Computed values

HfTiAuCu (space group P4mm), Co substituting for Cu, 25% Co; r2SCAN+SOC; density of electronic states g(E) within roughly 0.4 eV on either side of the Fermi level 0.677 states/eV per atom
Zr₃Pt₂AuAl₃ (space group P6̄2m), (101̄0) surface plane, 17.7 Å film; PET-MAD-S 1.6 (machine-learned potential); E_surf 2.1 J/m²
In₄Ga₂AlAs₇ (space group Cm), neutral Gaᵢ center, 42-atom cell; r2SCAN; maximum host-atom displacement 0.280 Å
In3AsSb2 (space group Cm), neutral As-on-Sb antisite (next to 5 In and 1 Sb), 24-atom cell, from the pure elements; PBEsol; energy of formation 0.0 eV
ordered Cd₀.₄Zn₀.₆S₀.₄Se₀.₆ (space group R3m); PET-OMAD-S (machine-learned potential); mean atomic volume 23 Å^3/atom
Cs₂La₂Bi₂Se (space group I4/mmm); PET-OMat-S (machine-learned potential); mean atomic volume 47 Å^3/atom
Cu3Au-type MnNi₃; r2SCAN; spin polarisation near the Fermi level -25.71 %; largest on-site spin moment 3.621 μ_B [observed: ordered moment 3.2 μB (for Mn, ordered alloy)]
Hg4Si3GeS4 (space group Cm); r2SCAN; mean atomic volume 24 Å^3/atom
LuNiIn (space group P6̄2m); optPBE-vdW (remark: doubtful: it includes the strain energy of another functional's geometry); E_form -0.5 eV per atom
anti-rutile Ti₂N, neutral V_{N} center, 24-atom cell, Ti-rich; PET-MAD-S 1.6 (machine-learned potential); energy of formation 0.3 eV
TiRh₂Ge (space group I4/mmm); LDA (VWN); density of electronic states g(E) within roughly 0.4 eV on either side of the Fermi level 0.548 states/eV per atom
Pt5AlSn (space group P4/mmm), neutral Sn-on-Pt antisite (11-fold site), 28-atom cell, from the pure elements; WC (remark: doubtful: it includes the strain energy of another functional's geometry); energy of formation 0.0 eV